Computed values

compound & symmetry & functional & density [g/cc] & energy relative to the most stable decomposition products [meV atom⁻¹] & cohesive energy E$_{c}$ [eV per atom] & DOS at the Fermi level [per eV per atom] \\
\hline
Ga$_{2}$Zr$_{3}$ & P4/mbm, No. 127 & r²SCAN & 6.86 & -10 & 5.16 & 0.66 \\